First-principles data

Na2H(BH4) (#160) / r2SCAN / mass loss as H2 in the first decomposition step 3.53 %
Rb2AlH5 (#62) / r2SCAN / mass loss as H2 in the first decomposition step 1.49 %
LiCaNiH6 (#216) / r2SCAN / mass loss as H2 in the first decomposition step 0.90 %
K3PtH5 (#127) / r2SCAN / mass loss as H2 in the first decomposition step 0.32 %